Task: estimate the GGA-PBEsol result for AlBNP (P3m1, no. 156) (+0.75% biaxial strain in the (0001) plane).
Answer: cell volume per atom 11.6 Å³/atom